Relaxed structures from a DFT study of Cd on Al's site at the threading edge (a-type) dislocation in AlN (P63mc)

They can include metastable forms and reference structures, such as a clean host or a free molecule. Learned potentials proposed many of the starting structures, and made any amorphous part.

The defect in the dipole's cell (Al339CdN340, charge -1), relaxed in r2SCAN:
680
Lattice="26.4386 0 -0.0002 1.6211 26.9622 -0.0001 0 0 9.9566" pbc="T T T"
Al 23.44 18.944 0.035
N 8.975 9.06 1.824
N 22.167 16.211 1.843
N 18.921 0.203 1.899
N 22.199 0.178 1.895
N 15.627 0.338 1.898
N 25.512 0.282 1.899
N 2.396 0.444 1.897
N 12.306 0.537 1.899
N 5.716 0.604 1.899
N 9.009 0.656 1.9
N 20.576 2.828 1.895
N 23.821 2.849 1.896
N 17.329 2.898 1.897
N 0.662 2.958 1.898
N 3.978 3.123 1.899
N 14.042 3.053 1.899
N 7.339 3.314 1.903
N 10.692 3.277 1.902
N 19.011 5.514 1.894
N 22.195 5.486 1.893
N 25.389 5.539 1.895
N 15.807 5.625 1.899
N 2.18 5.672 1.9
N 12.536 5.831 1.907
N 5.478 5.89 1.909
N 8.983 6.248 1.933
N 20.657 8.183 1.885
N 23.725 8.193 1.886
N 17.61 8.27 1.885
N 26.777 8.299 1.887
N 14.619 8.448 1.883
N 3.332 8.494 1.883
N 11.741 8.721 1.861
N 6.197 8.78 1.858
N 19.2 10.937 1.877
N 22.185 10.88 1.877
N 25.169 10.958 1.879
N 16.259 11.12 1.879
N 1.672 11.156 1.882
N 4.577 11.399 1.875
N 13.357 11.359 1.875
N 7.478 11.631 1.86
N 10.47 11.614 1.861
N 20.701 13.588 1.865
N 23.654 13.603 1.869
N 17.789 13.79 1.874
N 26.565 13.822 1.879
N 14.883 14.025 1.877
N 3.041 14.052 1.879
N 11.962 14.235 1.873
N 5.974 14.251 1.874
N 8.971 14.313 1.872
N 19.303 16.436 1.861
N 25.032 16.469 1.876
N 1.5 16.711 1.881
N 16.411 16.697 1.874
N 4.453 16.896 1.879
N 13.473 16.886 1.877
N 7.457 16.989 1.878
N 10.479 16.986 1.877
N 20.859 19.089 1.854
N 23.435 19.094 1.857
N 18.036 19.355 1.864
N 26.286 19.354 1.886
N 2.839 19.527 1.879
N 15.077 19.532 1.877
N 5.893 19.638 1.883
N 12.044 19.642 1.881
N 8.972 19.678 1.883
N 20.35 21.844 1.902
N 17.005 22.081 1.892
N 27.361 22.063 1.9
N 4.186 22.225 1.892
N 13.77 22.244 1.889
N 7.391 22.314 1.89
N 10.577 22.322 1.89
N 22.173 24.463 1.904
N 25.522 24.547 1.902
N 18.838 24.582 1.897
N 2.434 24.739 1.895
N 15.513 24.787 1.894
N 5.731 24.892 1.895
N 12.238 24.931 1.894
N 8.99 24.966 1.895
N 23.904 21.787 2.219
Al 22.122 20.659 2.447
Al 18.598 21.095 2.444
Al 18.942 2.004 2.475
Al 22.2 1.979 2.474
Al 15.662 2.138 2.475
Al 25.479 2.076 2.476
Al 2.349 2.233 2.477
Al 12.338 2.342 2.476
Al 5.685 2.407 2.477
Al 9.01 2.47 2.476
Al 20.596 4.622 2.478
Al 23.801 4.643 2.478
Al 0.592 4.748 2.48
Al 17.387 4.693 2.479
Al 14.139 4.846 2.481
Al 3.867 4.909 2.482
Al 7.24 5.111 2.497
Al 10.806 5.064 2.506
Al 19.105 7.308 2.482
Al 22.193 7.279 2.481
Al 25.284 7.333 2.483
Al 16.048 7.418 2.484
Al 1.909 7.461 2.486
Al 13.055 7.601 2.486
Al 4.898 7.651 2.487
Al 10.215 7.907 2.49
Al 7.704 7.952 2.497
Al 20.677 9.972 2.481
Al 23.698 9.983 2.482
Al 17.676 10.064 2.481
Al 26.698 10.094 2.483
Al 14.728 10.249 2.48
Al 3.206 10.292 2.482
Al 11.828 10.504 2.476
Al 6.104 10.55 2.478
Al 8.969 10.76 2.475
Al 19.195 12.72 2.477
Al 22.181 12.658 2.478
Al 25.164 12.743 2.481
Al 16.268 12.919 2.476
Al 1.651 12.955 2.48
Al 4.565 13.187 2.479
Al 13.361 13.152 2.477
Al 7.486 13.382 2.48
Al 10.449 13.367 2.48
Al 20.682 15.353 2.472
Al 23.66 15.369 2.478
Al 17.787 15.584 2.472
Al 26.554 15.618 2.481
Al 3.028 15.848 2.479
Al 14.888 15.824 2.475
Al 5.976 16.027 2.48
Al 11.952 16.012 2.479
Al 8.967 16.085 2.479
Al 22.147 17.945 2.461
Al 19.376 18.229 2.451
Al 24.931 18.262 2.486
Al 1.394 18.512 2.476
Al 16.507 18.498 2.471
Al 4.392 18.684 2.476
Al 13.533 18.675 2.475
Al 7.441 18.772 2.477
Al 10.499 18.769 2.476
Al 25.744 21.102 2.47
Al 2.601 21.306 2.462
Al 15.339 21.309 2.463
Al 5.809 21.423 2.472
Al 12.151 21.426 2.471
Al 8.983 21.464 2.473
Al 20.488 23.637 2.456
Al 23.86 23.633 2.496
Al 27.239 23.846 2.462
Al 17.132 23.868 2.464
Al 4.112 24.01 2.471
Al 13.844 24.034 2.469
Al 7.372 24.103 2.473
Al 10.604 24.113 2.472
Al 22.179 26.28 2.468
Al 18.877 26.385 2.47
Al 25.492 26.356 2.463
Al 2.384 26.526 2.473
Al 15.554 26.585 2.471
Al 5.703 26.684 2.473
Al 12.258 26.731 2.472
Al 8.99 26.766 2.473
N 10.248 7.824 4.346
N 7.675 7.855 4.347
N 8.967 10.729 4.333
N 20.669 15.319 4.347
N 22.166 17.875 4.317
N 19.346 18.173 4.327
N 18.939 2.029 4.386
N 22.201 2.01 4.386
N 25.486 2.117 4.384
N 15.657 2.163 4.387
N 2.353 2.268 4.387
N 5.69 2.436 4.392
N 12.33 2.37 4.391
N 9.009 2.494 4.392
N 20.597 4.639 4.382
N 17.39 4.708 4.384
N 23.801 4.663 4.382
N 0.59 4.771 4.384
N 3.863 4.932 4.389
N 14.14 4.865 4.389
N 7.25 5.139 4.396
N 10.78 5.102 4.395
N 19.109 7.307 4.374
N 22.193 7.282 4.374
N 25.28 7.334 4.374
N 16.06 7.408 4.372
N 1.895 7.454 4.373
N 4.864 7.626 4.366
N 13.085 7.576 4.367
N 17.669 10.047 4.368
N 20.674 9.962 4.368
N 23.701 9.973 4.369
N 26.704 10.079 4.37
N 14.721 10.226 4.369
N 3.211 10.272 4.37
N 6.107 10.521 4.357
N 11.823 10.475 4.359
N 22.182 12.641 4.362
N 19.181 12.697 4.361
N 25.178 12.722 4.365
N 1.663 12.936 4.37
N 16.25 12.893 4.366
N 13.344 13.128 4.365
N 4.578 13.164 4.366
N 10.439 13.346 4.356
N 7.492 13.361 4.356
N 23.676 15.338 4.353
N 17.767 15.552 4.358
N 26.558 15.603 4.369
N 3.038 15.827 4.369
N 14.873 15.8 4.366
N 5.984 16.011 4.366
N 11.942 15.995 4.365
N 8.966 16.072 4.364
N 24.914 18.262 4.369
N 1.398 18.493 4.368
N 16.499 18.474 4.363
N 4.396 18.674 4.373
N 13.529 18.663 4.369
N 7.443 18.768 4.372
N 10.499 18.764 4.371
N 21.892 20.612 4.424
N 18.582 21.094 4.382
N 25.854 21.123 4.398
N 2.627 21.314 4.376
N 15.339 21.314 4.38
N 5.816 21.432 4.379
N 12.153 21.433 4.379
N 8.986 21.472 4.379
N 20.491 23.66 4.387
N 23.913 23.753 4.421
N 17.128 23.892 4.382
N 27.264 23.893 4.381
N 4.122 24.037 4.383
N 7.377 24.123 4.383
N 10.605 24.13 4.382
N 13.842 24.054 4.382
N 22.179 26.314 4.388
N 18.872 26.411 4.387
N 25.51 26.425 4.378
N 2.395 26.57 4.385
N 15.547 26.613 4.386
N 5.71 26.716 4.387
N 8.993 26.79 4.386
N 12.254 26.755 4.386
Al 12.548 5.835 4.943
Al 5.46 5.897 4.941
Al 8.974 6.303 4.865
Al 8.972 9.001 4.945
Al 20.867 19 4.928
Al 20.372 21.829 4.939
Al 18.927 0.218 4.96
Al 22.205 0.202 4.963
Al 25.517 0.323 4.962
Al 15.629 0.356 4.96
Al 2.397 0.474 4.964
Al 5.716 0.627 4.962
Al 12.306 0.557 4.96
Al 9.008 0.674 4.96
Al 20.578 2.844 4.963
Al 17.332 2.913 4.962
Al 23.821 2.87 4.963
Al 0.661 2.985 4.963
Al 3.975 3.148 4.961
Al 14.044 3.073 4.96
Al 7.338 3.336 4.955
Al 10.691 3.303 4.954
Al 19.017 5.522 4.963
Al 22.195 5.495 4.964
Al 15.819 5.631 4.959
Al 25.384 5.551 4.963
Al 2.168 5.684 4.959
Al 20.658 8.181 4.967
Al 23.724 8.192 4.968
Al 17.613 8.262 4.968
Al 26.773 8.294 4.968
Al 14.625 8.431 4.967
Al 3.323 8.48 4.968
Al 6.201 8.742 4.959
Al 11.738 8.687 4.958
Al 19.193 10.924 4.969
Al 22.185 10.872 4.97
Al 25.175 10.948 4.97
Al 1.679 11.142 4.969
Al 16.249 11.101 4.967
Al 13.345 11.336 4.965
Al 4.587 11.378 4.967
Al 7.486 11.603 4.965
Al 10.457 11.585 4.964
Al 20.693 13.572 4.968
Al 23.662 13.589 4.971
Al 17.774 13.769 4.964
Al 26.573 13.812 4.968
Al 3.053 14.035 4.969
Al 14.868 14.004 4.965
Al 5.984 14.233 4.968
Al 11.948 14.215 4.967
Al 8.969 14.298 4.966
Al 22.167 16.187 4.964
Al 19.296 16.41 4.957
Al 25.023 16.469 4.97
Al 1.503 16.701 4.97
Al 16.406 16.677 4.962
Al 4.456 16.884 4.97
Al 13.467 16.871 4.967
Al 7.458 16.981 4.969
Al 10.475 16.977 4.968
Al 23.363 19.073 5.014
Al 18.066 19.326 4.962
Al 26.272 19.346 4.975
Al 2.828 19.524 4.972
Al 15.091 19.521 4.966
Al 5.889 19.638 4.969
Al 12.049 19.638 4.968
Al 8.973 19.678 4.968
Al 24.262 22.008 5.015
Al 17.018 22.091 4.954
Al 27.415 22.101 4.968
Al 4.189 22.241 4.965
Al 7.391 22.326 4.965
Al 10.58 22.332 4.964
Al 13.777 22.254 4.962
Al 22.184 24.486 4.97
Al 18.85 24.591 4.958
Al 25.57 24.639 4.976
Al 2.439 24.775 4.965
Al 15.518 24.805 4.96
Al 5.731 24.914 4.964
Al 12.239 24.947 4.962
Al 8.991 24.983 4.963
N 11.741 8.721 6.839
N 6.197 8.78 6.836
N 8.975 9.06 6.802
N 7.478 11.631 6.839
N 10.47 11.614 6.839
N 20.7 13.586 6.843
N 23.654 13.606 6.847
N 8.971 14.313 6.85
N 22.165 16.207 6.821
N 19.294 16.423 6.839
N 20.814 19.019 6.792
N 18.025 19.349 6.846
N 26.301 19.353 6.84
N 24.22 21.944 6.848
N 18.924 0.199 6.873
N 22.205 0.179 6.879
N 15.629 0.335 6.875
N 25.523 0.302 6.874
N 2.401 0.45 6.875
N 12.306 0.537 6.876
N 5.718 0.606 6.877
N 9.009 0.656 6.878
N 20.576 2.829 6.874
N 17.33 2.897 6.874
N 23.821 2.852 6.875
N 0.666 2.965 6.875
N 3.98 3.125 6.877
N 14.043 3.052 6.877
N 7.34 3.315 6.881
N 10.692 3.277 6.88
N 19.011 5.514 6.872
N 22.194 5.487 6.871
N 25.389 5.541 6.873
N 15.808 5.624 6.877
N 2.182 5.674 6.878
N 12.537 5.83 6.885
N 5.479 5.891 6.887
N 8.983 6.248 6.911
N 20.657 8.183 6.863
N 23.724 8.194 6.864
N 17.61 8.27 6.863
N 26.777 8.3 6.865
N 14.619 8.447 6.861
N 3.332 8.496 6.861
N 19.199 10.936 6.855
N 22.185 10.88 6.855
N 25.169 10.96 6.857
N 16.258 11.119 6.857
N 1.671 11.159 6.859
N 4.577 11.4 6.853
N 13.357 11.358 6.853
N 17.786 13.784 6.852
N 26.562 13.828 6.857
N 14.882 14.024 6.855
N 3.041 14.053 6.857
N 11.961 14.235 6.851
N 5.974 14.251 6.852
N 25.022 16.49 6.852
N 1.502 16.713 6.856
N 16.408 16.695 6.853
N 4.453 16.895 6.857
N 13.471 16.886 6.855
N 7.458 16.989 6.856
N 10.478 16.986 6.856
N 23.396 19.166 6.868
N 2.845 19.529 6.86
N 15.071 19.533 6.854
N 5.896 19.638 6.861
N 12.042 19.642 6.859
N 8.973 19.678 6.861
N 20.329 21.82 6.855
N 16.996 22.082 6.863
N 27.438 22.087 6.859
N 4.202 22.228 6.866
N 13.768 22.245 6.866
N 7.395 22.315 6.867
N 10.578 22.322 6.867
N 22.172 24.456 6.872
N 18.842 24.572 6.874
N 25.588 24.614 6.873
N 2.451 24.753 6.874
N 15.513 24.787 6.872
N 5.736 24.895 6.872
N 12.238 24.931 6.872
N 8.991 24.967 6.873
Al 22.151 17.936 7.43
Al 19.345 18.202 7.445
Al 24.917 18.3 7.443
Al 16.495 18.495 7.45
Al 21.789 20.553 7.376
Al 18.557 21.094 7.426
Al 25.859 21.121 7.433
Al 15.331 21.309 7.441
Al 12.15 21.427 7.449
Al 20.492 23.629 7.436
Al 23.927 23.687 7.438
Al 17.129 23.868 7.442
Al 13.844 24.034 7.447
Al 18.879 26.381 7.446
Al 15.554 26.585 7.449
Al 18.942 2.002 7.453
Al 22.199 1.982 7.454
Al 15.663 2.137 7.453
Al 25.484 2.087 7.457
Al 2.351 2.238 7.456
Al 12.338 2.342 7.454
Al 5.686 2.408 7.455
Al 9.01 2.471 7.454
Al 20.596 4.623 7.457
Al 23.8 4.645 7.457
Al 17.388 4.692 7.457
Al 0.593 4.752 7.459
Al 14.139 4.845 7.459
Al 3.868 4.911 7.461
Al 7.241 5.111 7.475
Al 10.806 5.064 7.484
Al 19.105 7.308 7.46
Al 22.193 7.28 7.46
Al 25.284 7.334 7.461
Al 16.048 7.417 7.462
Al 1.91 7.463 7.464
Al 13.055 7.601 7.465
Al 4.898 7.652 7.465
Al 10.215 7.907 7.468
Al 7.704 7.952 7.475
Al 20.677 9.972 7.459
Al 23.698 9.983 7.46
Al 17.676 10.063 7.459
Al 26.698 10.095 7.461
Al 14.728 10.248 7.458
Al 3.206 10.293 7.459
Al 11.828 10.504 7.454
Al 6.104 10.551 7.456
Al 8.969 10.76 7.453
Al 19.195 12.718 7.455
Al 22.182 12.659 7.456
Al 25.164 12.745 7.458
Al 16.266 12.916 7.455
Al 1.649 12.958 7.457
Al 4.564 13.186 7.457
Al 13.36 13.151 7.455
Al 7.486 13.382 7.459
Al 10.449 13.367 7.458
Al 20.679 15.349 7.45
Al 23.662 15.373 7.455
Al 17.78 15.575 7.451
Al 26.548 15.628 7.453
Al 3.027 15.847 7.457
Al 14.885 15.822 7.454
Al 5.976 16.026 7.458
Al 11.951 16.012 7.457
Al 8.967 16.084 7.458
Al 1.398 18.51 7.457
Al 4.396 18.683 7.456
Al 13.529 18.674 7.453
Al 7.442 18.772 7.455
Al 10.499 18.769 7.455
Al 2.632 21.31 7.453
Al 5.817 21.423 7.451
Al 8.985 21.464 7.451
Al 27.265 23.86 7.451
Al 4.12 24.013 7.45
Al 7.375 24.104 7.451
Al 10.605 24.113 7.45
Al 22.18 26.276 7.452
Al 25.513 26.386 7.464
Al 2.391 26.537 7.453
Al 5.706 26.687 7.452
Al 12.258 26.732 7.45
Al 8.991 26.766 7.451
N 4.865 7.625 9.344
N 13.085 7.577 9.345
N 10.248 7.824 9.324
N 7.675 7.854 9.325
N 17.669 10.048 9.347
N 20.674 9.962 9.347
N 23.701 9.972 9.348
N 26.704 10.078 9.348
N 14.721 10.227 9.347
N 3.212 10.27 9.348
N 6.108 10.519 9.336
N 11.823 10.475 9.337
N 8.967 10.729 9.311
N 22.182 12.64 9.34
N 19.181 12.697 9.34
N 25.179 12.719 9.343
N 1.668 12.928 9.347
N 16.251 12.894 9.345
N 13.345 13.128 9.344
N 4.581 13.161 9.344
N 10.44 13.346 9.334
N 7.493 13.36 9.334
N 20.67 15.32 9.325
N 23.677 15.334 9.331
N 17.77 15.555 9.338
N 26.574 15.584 9.342
N 3.048 15.818 9.347
N 14.874 15.8 9.344
N 5.988 16.01 9.344
N 11.942 15.995 9.343
N 8.968 16.072 9.343
N 22.159 17.878 9.29
N 19.362 18.185 9.321
N 24.968 18.209 9.327
N 16.501 18.474 9.341
N 13.53 18.663 9.348
N 10.5 18.764 9.35
N 21.735 20.645 9.31
N 25.985 21.033 9.311
N 23.868 23.896 9.311
N 18.933 2.038 9.364
N 22.201 2.012 9.364
N 25.488 2.116 9.365
N 15.655 2.166 9.365
N 2.353 2.267 9.366
N 5.69 2.436 9.37
N 12.329 2.371 9.37
N 9.008 2.495 9.37
N 20.597 4.64 9.36
N 17.388 4.711 9.362
N 23.801 4.662 9.361
N 0.59 4.771 9.363
N 3.863 4.932 9.367
N 14.139 4.866 9.367
N 7.249 5.138 9.375
N 10.779 5.103 9.373
N 19.109 7.308 9.352
N 22.193 7.282 9.353
N 25.28 7.334 9.353
N 16.06 7.409 9.351
N 1.895 7.453 9.351
N 1.425 18.467 9.35
N 4.406 18.672 9.351
N 7.446 18.767 9.351
N 18.553 21.106 9.36
N 2.645 21.316 9.367
N 15.333 21.315 9.358
N 5.821 21.433 9.359
N 12.152 21.433 9.357
N 8.988 21.472 9.357
N 20.475 23.673 9.362
N 17.121 23.896 9.36
N 27.256 23.883 9.368
N 4.123 24.038 9.363
N 7.378 24.124 9.361
N 10.605 24.131 9.36
N 13.84 24.054 9.36
N 22.155 26.346 9.368
N 18.865 26.418 9.364
N 25.518 26.427 9.375
N 2.395 26.567 9.365
N 15.544 26.615 9.364
N 5.711 26.716 9.365
N 8.993 26.79 9.365
N 12.253 26.756 9.365
Al 8.974 6.303 9.843
Al 18.916 0.231 9.94
Al 22.202 0.199 9.935
Al 25.516 0.318 9.944
Al 15.626 0.36 9.938
Al 2.395 0.472 9.942
Al 5.716 0.627 9.94
Al 12.304 0.559 9.938
Al 9.008 0.674 9.939
Al 20.577 2.844 9.94
Al 17.329 2.918 9.94
Al 23.822 2.868 9.941
Al 0.661 2.984 9.942
Al 3.975 3.147 9.94
Al 14.042 3.074 9.938
Al 7.338 3.336 9.933
Al 10.69 3.303 9.932
Al 19.016 5.522 9.941
Al 22.195 5.495 9.942
Al 25.384 5.55 9.941
Al 15.818 5.633 9.937
Al 2.168 5.683 9.937
Al 12.547 5.836 9.921
Al 5.46 5.896 9.919
Al 20.658 8.18 9.946
Al 23.724 8.191 9.946
Al 17.613 8.263 9.946
Al 26.773 8.293 9.946
Al 14.625 8.432 9.946
Al 3.324 8.478 9.946
Al 6.202 8.741 9.938
Al 11.738 8.688 9.937
Al 8.972 9.001 9.923
Al 19.193 10.925 9.947
Al 22.185 10.871 9.948
Al 25.176 10.946 9.949
Al 1.681 11.138 9.947
Al 16.249 11.102 9.945
Al 13.345 11.336 9.944
Al 4.588 11.376 9.945
Al 7.487 11.602 9.943
Al 10.457 11.585 9.942
Al 20.693 13.573 9.946
Al 23.662 13.585 9.949
Al 17.776 13.771 9.943
Al 26.58 13.8 9.946
Al 3.056 14.03 9.947
Al 14.869 14.004 9.944
Al 5.986 14.233 9.946
Al 11.948 14.215 9.945
Al 8.97 14.298 9.945
Al 22.167 16.185 9.944
Al 19.299 16.416 9.939
Al 25.045 16.434 9.947
Al 1.514 16.687 9.948
Al 16.407 16.678 9.942
Al 4.46 16.882 9.948
Al 13.468 16.871 9.946
Al 7.46 16.981 9.947
Al 10.476 16.977 9.947
Al 18.066 19.333 9.94
Al 2.837 19.521 9.947
Al 15.092 19.522 9.946
Al 5.893 19.639 9.948
Al 12.05 19.639 9.947
Al 8.974 19.679 9.947
Cd 23.881 21.759 9.882
Al 17.007 22.096 9.941
Al 27.393 22.079 9.946
Al 4.193 22.242 9.947
Al 7.393 22.327 9.945
Al 10.58 22.333 9.943
Al 13.775 22.255 9.942
Al 22.184 24.514 9.929
Al 18.845 24.6 9.935
Al 25.521 24.601 9.936
Al 2.43 24.767 9.942
Al 15.515 24.808 9.938
Al 5.73 24.914 9.943
Al 12.238 24.948 9.94
Al 8.991 24.984 9.942
Al 20.884 19.027 9.951
Al 26.304 19.325 9.952
Al 20.329 21.85 9.951
